Within DFT-PBEsol, a strontium atom occupying a barium lattice site in orthorhombic Ba$_2$Ag$_3$GaAl$_4$ (C222, No. 21) (1 out of 6) is found to have a substitution energy of -0.13 eV.